Calculated properties

compound, symmetry, system, functional, remark, result
(101̄0) surface of AlN with one NH₂ group on each outermost aluminum atom and one hydrogen atom on each outermost nitrogen atom, -, "reaction N-AlH2(NEtMe2)* + NH3 → N-AlH(NH2)(NEtMe2)* + H2 (co-reactant's ligand exchange; following N-H* + AlH3(NEtMe2) → N-AlH2(NEtMe2)* + H2; the grafted Al is bonded to one N and two NH2 of the surface), periodic cell with a 0.93 nm² cross section", RPBE//r2SCAN+rVV10, "r2SCAN+rVV10 missed its lab check on barriers; a ligand had already left the adsorbed group, unlike in the equation; the reference surface relaxed to a lower form; the starting fragment isn't quite the equation's", intrinsic activation energy (adsorbed state to transition state) 0.38 eV; transition-state energy relative to the separated reactants 0.72 eV; reverse energy barrier from the product state before desorption 1.00 eV; overall ΔE‡ including the desorption step (greatest rise from any state to any that follows it) 0.72 eV
α-cristobalite SiO2(101) with 4.9 single silanols per nm², -, "band of the wag of CH2 bonded to C and Mo (mixed with the rock of CH3 bonded to C; one mode per cell) at the reacting site after the step O-MoCl4* + AlEt3 → O-MoEtCl3* + AlEt2Cl (earlier: MoCl5 binds at O-H and loses Cl as HCl), 1.6 nm² cell", rev-vdW-DF2, such values missed their lab check in r2SCAN+rVV10; the product may have lower forms, harmonic vibrational frequency 1134 cm^-1
TiSi₂, "Cmcm, no. 63", "Hf incorporated on the Si sublattice (Hf_{Si}), most favorable crystallographically distinct site, rich conditions limited only by the pure elements or spontaneous vacancies, no other intermetallics or compounds included", optB86b-vdW on r2SCAN geometries, not checked against measurements, dissolution energy of Hf from bulk Hf (Ti-rich) 0.12 eV; dissolution energy of Hf from bulk Hf (Si-rich) 0.97 eV
adsorbate-free GaAs(110), -, "neutral N atom on As's site, 1.35 nm² slab cell", r2SCAN+rVV10, -, "average distance from the nitrogen atom in the uppermost atomic layer to the host atoms bonded to it 1.90 Å; mean N–host bond length with N one atomic layer below the topmost layer 2.04 Å; mean N–host bond length d_avg at a site in the third atomic layer 2.06 Å; d̄_N-host, fourth atomic layer 2.05 Å; mean distance from nitrogen in the sixth atomic layer to its bonded host neighbours 2.06 Å"
reaction CoCp2* + H* → Co(Cp)* + CpH* on Co(0001), -, -, harmonic transition-state theory on optB88-vdW//rev-vdW-DF2, "the same calculation in rev-vdW-DF2 missed its lab check on barriers; the path may rise further; a lower path, on which other bonds change too, may exist; an H atom lies under the surface at this top, so a lower path may exist; only an estimate, as no saddle converged", "log10(kf/s⁻¹) at 200 °C, per site at unit coverages -3.3; log10(kf/s⁻¹) at 300 °C, per site at unit coverages -0.6; log10(kf/s⁻¹) at 400 °C, per site at unit coverages 1.3; log₁₀(k_−1/s⁻¹), reverse step, per site with θ = 1 for each reacting adsorbate, T = 300 °C -8.0"
Nb in place of one Co atom 0.9 Å below the Co/Si-terminated CoSi(100) surface, -, -, rev-vdW-DF2, this method missed its lab check on pure metals, segregation energy E_seg with respect to the same type of site at a depth of 4.3 Å (negative if this site is favoured) -1.74 eV
gaseous MnH(CO)4, -, name: tetracarbonylhydridomanganese, binary-encounter-Bethe (BEB) theory on G0W0 levels//ωB97X-D3(BJ), not checked against measurements, peak total electron-impact ionisation cross-section 16.4 Å²; electron energy at the ionization cross section maximum 95 eV
amorphous In-Ga-O with In:Ga = 3:1, -, "O atom (neighbours Ga at 1.87 Å (which has 5 O), Ga at 1.92 Å (4 O), In at 2.33 Å (6 O), In at 2.45 Å (6 O); 1.84 Å from the defect) at an O vacancy (charge +2; the missing O was bonded to 3 In and 1 Ga; nearest metals In at 2.1 Å, Ga at 2.4 Å, In at 2.5 Å, In at 2.7 Å and Ga at 3.3 Å), broadened by 1 eV, energy scale aligned to the experimental peak of ZnO", r2SCAN with half a core hole, not checked against measurements; a learned potential made the glass, "absolute height of the 1st of 3 peaks in the oxygen K-edge absorption spectrum 1.36 Mb; peak absorption cross section at the oxygen K edge (2nd peak out of 3) 0.69 Mb; σ_peak (O K-edge XAS, peak 3 of 3) 1.00 Mb"
hexagonal GeO₂, -, "defect pair of Y incorporated on the Ge sublattice and Al incorporated on the Ge sublattice (Y_{Ge}–Al_{Ge}), charge -1, spin 1/2, about C1 symmetry, nucleus: Ge with 4 O at 1.72 to 1.75 Å, 3.09 Å from the atom with the most spin", PBEsol on HSE06 geometries, the isotropic part lacks core polarization, ⁷³Ge Fermi contact hyperfine interaction 0.65 MHz; anisotropic ⁷³Ge hyperfine coupling constant b (A∥ = a + 2b) -0.11 MHz
(448̄3) twin grain boundary in WC-structured TaN, -, -, PBEsol + Landauer transport, "the same calculation in r2SCAN missed its lab check on pure metals' clean boundaries; a lower structure may exist; sensitive to the cell, as the crystal has few channels; its magnetic state is unsure", spin-up channel area-specific resistance 79.3 fΩ m²; RA_↓ 79.3 fΩ m²
TiN, "Fm3̄m, no. 225", "Ru randomly substituted for Ti, 2.9 defects per 100 lattice sites, i.e. 6% of the Ti sublattice, static lattice, directionally averaged", r2SCAN + Kubo-Greenwood on PBEsol geometries, -, ρ0 35.2 μΩ-cm; concentration-normalised residual resistivity of the defects 12 μΩ cm per % of sites
O(ads) on Ru(0001) with an existing PF₃ coverage of 2.9 nm⁻², -, simulation cell of 1.02 nm² in the surface plane, optB88-vdW//rev-vdW-DF2, the same calculation in rev-vdW-DF2 missed its lab check on clean surfaces, ΔEf [H₂O(g)/H₂(g) reference] -0.63 eV; ΔE_ads relative to the clean surface (positive = weaker adsorption) 0.05 eV
HfO₂/SiO₂ on s-Si₀.₅Ge₀.₅(001) (pseudomorphic to Si), -, "Si atom (bonded to 1 O at 1.68 Å, 2 Si at 2.39 to 2.48 Å and 1 Ge at 2.47 Å; 1.3 Å from the defect's centre; 0.3 Å into the Si0.5Ge0.5 from the Si0.5Ge0.5/SiO2 interface at the channel's upper face) at an O vacancy (charge 0; 0.1 Å into the amorphous SiO2 from the Si0.5Ge0.5/SiO2 interface at the channel's upper face) in a stack", HSE, one small model of the interface; the alloy is an ordered stand-in, ground-state IAO charge of Si 0.57 e
non-crystalline In–Ga–Zn oxide with [In]:[Ga]:[Zn] = 2:1:3, -, "Zn atom (neighbours O at 1.93, 2.03, 2.09 and 2.09 Å; H at 1.74 Å; nearest metal Zn at 3.04 Å; 1.74 Å from the defect) at interstitial H (charge -1; as H on metal; nearest metals Zn at 1.7 Å, In at 1.8 Å, Zn at 2.7 Å, Zn at 2.8 Å and Zn at 3.0 Å)", LAK ΔSCF on r2SCAN geometries, "not checked against measurements; a learned potential made the glass; usually not the lowest form at this charge; includes a lasting rearrangement of the glass; without the cell's charged background, about 0.2 eV higher per unit of positive charge", core-electron binding energy shift ΔCEBE of Zn 2p from the Zn mean in the defect-free film -0.58 eV
(110)-oriented Si with an otherwise H-saturated surface, -, "reaction CH3* + H* → CH4(g) (recombinative desorption) at two top atoms that face each other across a trough (Si-CH3 and Ge-H), periodic cell with a 1.25 nm² cross section", rev-vdW-DF2//r2SCAN+rVV10, not checked against measurements, energy of reaction including desorption of the gaseous product 1.66 eV; surface reaction energy before desorption of the gaseous product 1.56 eV; volatile by-product desorption energy 0.11 eV
gaseous RhBr, -, name: rhodium monobromide, G0W0@ωB97X-D3(BJ)//ωB97X-D3(BJ), not checked against measurements, "electron binding energy of occupied level 1, numbered downward from the highest with degenerate levels taken together 8.8 eV; electron binding energy of occupied level 2, numbered downward from the highest with degenerate levels taken together 9.1 eV; electron binding energy of occupied level 3, numbered downward from the highest with degenerate levels taken together 9.6 eV; electron binding energy of occupied level 4, numbered downward from the highest with degenerate levels taken together 9.9 eV; electron binding energy of occupied level 5, numbered downward from the highest with degenerate levels taken together 10.7 eV; electron binding energy of occupied level 6, numbered downward from the highest with degenerate levels taken together 10.9 eV"
excess W atom in non-crystalline HfO₂, -, average of the lowest-energy sites of the cells, DD-PBE0 on r2SCAN geometries, not checked against measurements; a learned potential made the glass, ε(6+/5+) − Ev 2.72 eV; ε(2+/0) − Ev 4.19 eV
the reaction HfHCpN* → HfCpN* + H* on Hf/N-terminated HfN(100), -, -, optB88-vdW//rev-vdW-DF2, this method puts whole depositions too far uphill, "reaction energy E_rxn, non-interacting separate adsorbates 0.81 eV"
uncovered (111) face of iridium, -, "C atom (in C6H5CoO; bonded to H, 2 C and Co; one of 5 alike) of the adsorbed product of the step CoCp(CO)2 → Co(C5H5)(CO)* + CO*, adsorption density 0.98 nm⁻²", PBEsol ΔSCF on r2SCAN+rVV10 geometries, not checked against measurements; the product may have lower forms, "core-level C 1s binding-energy shift (relative to C bonded to H, 2 C and Co in gaseous CoCp(CO)2, after adding the adsorbate-free surface's work function) -1.24 eV"
HfB₂, "P6/mmm, no. 191", "Ni diffusion via vacancies, Hf-site substitutional–vacancy pair, vacancy also on the Hf site", optB86b-vdW on r2SCAN geometries, not checked against measurements; a lower path may be missing; activation energies built on it missed their lab check, "activation energy for migration within the (001) plane 4.21 eV; maximum saddle-point energy of the dopant-moving jumps, with the lowest dopant–vacancy pair as zero 4.21 eV"
short-circuited IrO₂(100)/Pca2_1-Hf₀.₅Zr₀.₅O₂(001)/IrO₂(100) heterostructure with each electrode terminated by its O plane, -, "8 cation planes thick, ordered alloy, rutile IrO2 strained to fit the film, abrupt single-domain model, polarization counted from cubic fluorite, with 1/2 N added for each outermost cation at its top interface, polarized away from the top interface, at the interface that the polarization points toward", r2SCAN+rVV10, not checked against measurements; an electrode reconstructed; the film reconstructed here, distance between the film's outermost cation plane and the first electrode plane 1.52 Å; buckling of the interfacial electrode plane 0.51 Å; Q_Bader/A of the electrode's nearer half -2.28 e/nm²; average Bader charge per O atom in the film's outermost O layer -1.14 e; maximum protrusion of film oxygen beyond the film's outermost cations 1.24 Å
a single Al adatom at an A step (with a square microfacet) of Hf(0001), -, -, GGA-PBEsol, -, "distance to the closest Hf atom at the foot of the step 2.81 Å; Hirshfeld spin moment, absolute value, at the step's foot 0.00 μ_B"
the aqueous cleavage of the Si-O bond of Si(GeH3)3-OH (a cluster model of SiGe) by HF2⁻, -, "3 further explicit waters, etchant at 1 mol/L, associative path", B3LYP-D4/C-PCM, this method missed its lab check, free-energy increase ΔG at 25 °C between the two states identified by ωB97M-V as setting the barrier 59.4 kJ/mol
oxygen vacancy with incorporated hydrogen near the interface between amorphous HfO₂ and the amorphous Al₂O₃ beneath it, -, "within non-crystalline Al₂O₃, 0.1 Å from interface no. 1", HISS, one site in one model; one charge is only metastable; the glass itself may hold the carrier; the same calculation in HSE06 missed its lab check, Fermi level above the amorphous HfO₂ VBM at which charge states +1 and 0 have equal formation energy 6.41 eV
dissociation of SiCl₂I* into SiCl₂* and I* on the Si-terminated HfSi(210) surface (lattice parameters b < c < a), -, -, RPBE//rev-vdW-DF2, -, energy barrier for the surface reaction from the adsorbed initial state 0.07 eV
β-Si₃N₄, -, "defect pair of Mg incorporated on the Si sublattice and B incorporated on the Si sublattice (Mg_{Si}–B_{Si}), charge -2, spin 1/2, about Cs symmetry, nucleus: N with 1 B at 1.56 Å, 1 Si at 1.74 Å and 1 Mg at 2.00 Å, with the most spin", HSE, -, ¹⁴N isotropic hyperfine coupling constant 27.4 MHz; axial part b of the ¹⁴N hyperfine interaction (A∥ = a_iso + 2b) 38.1 MHz; ¹⁴N nuclear quadrupole coupling constant 5.07 MHz; asymmetry parameter η 0.87; spin density integrated over the atom's Voronoi cell 0.791 electrons; atomic s spin population ρs (PAW sphere) 0.020 electrons
InP, "F4̄3m, no. 216", "phosphorus recoil atom, individual trajectory, 144-atom cell, T = 0 K, struck atom bound to 4 In atoms and given 9.09 eV of kinetic energy, directed about 3° from [111] and 68° from the direction of a bonding partner, In atom 4.4 Å forward along the recoil axis at a lateral offset of 2.2 Å", HSE06 on r2SCAN geometries, not checked against measurements, excess energy of the relaxed damaged cell over the undamaged cell 5.46 eV
unsupported (110) slab of rutile TiO₂ (space group P42/mnm) containing 6 cation layers, -, "2 Gd_Ti and 1 V_O in a bare 2×1 cell of 38 Å², dopants in the first subsurface cation layer", r2SCAN+rVV10, not checked against measurements, "mean change on doping in the bond vectors of cation layer 1, counted from the face near the dopants 0.18 Å; mean change on doping in the bond vectors of cation layer 2, counted from the face near the dopants 1.08 Å; mean change on doping in the bond vectors of cation layer 3, counted from the face near the dopants 0.24 Å; mean change on doping in the bond vectors of cation layer 4, counted from the face near the dopants 0.08 Å; mean change on doping in the bond vectors of cation layer 5, counted from the face near the dopants 0.02 Å; mean change on doping in the bond vectors of cation layer 6, counted from the face near the dopants 0.01 Å"
gas-phase reaction W(NH₂)Cl₄ + NH₃ → W(NH₂)₂Cl₃ + HCl, -, -, CCSD(T)//ωB97X-D3(BJ), the same calculation in ωB97M-V missed its lab check on transition metals' reaction enthalpies; strong spin-orbit coupling is left out, 298 K reaction enthalpy 7.3 kJ/mol
GaN (P63mc) with Ti on 2.78% of the Ga sites (1.2×10²¹ cm⁻³), -, "periodic array of neutral dopants, at the undoped r2SCAN lattice, site symmetry m, no spin-orbit coupling", LAK on r2SCAN geometries, "the same calculation in HSE06 missed its lab check; another form is close in energy, and other methods may prefer it; dopant states pin the Fermi level, so the carrier count is an estimate", "Fermi level position above the VBM 3.091 eV; increase in the optical gap ΔEg,opt 0.415 eV"
bulk GaSb (F-43m) in which 3.12% of the gallium sites are occupied by beryllium (impurity density 5.5×10²⁰ cm⁻³), -, "periodic impurity array (q = 0), undoped r2SCAN+rVV10 latt. params., w/o SOC", TASK on r2SCAN geometries, not checked against measurements, VBM position above EF 0.267 eV; conduction band edge energy measured from the Fermi level 1.202 eV
α-CaF₂, -, Se incorporated on the F sublattice (Se_{F}), DD-RSH-CAM, a further charge may be stable; this method missed its lab check, minimum stable charge state -1 e